First-principles data

BaIn2As2 in P21/m by r²SCAN → magnetic moment 0.00 Bohr magnetons per atom
Li2NaAs in P63/mmc by r²SCAN → volume per atom 19.4 Å³/atom
Rb2SiF6 in P-3m1 by r²SCAN → formation energy -3.42 eV/atom [lab value: Rb2SiF6 (Fm-3m): formation enthalpy -2838 kJ/mol (single crystal, 298 K)]
Fe5Ti4Sb4 in P-43m by r²SCAN → formation energy -0.28 eV/atom
Mo2Ni2NaO10H3 in C2/m by r²SCAN+U → volume per atom 11.0 Å³/atom
MnCaF4 in Cmc21 by GGA-PBE → volume per atom 14.4 Å³/atom
AuPdRbCl4 in C2/m by r²SCAN → volume per atom 30.8 Å³/atom
V4LiO8 in I-4m2, NSP calculation by r²SCAN → formation energy -2.46 eV/atom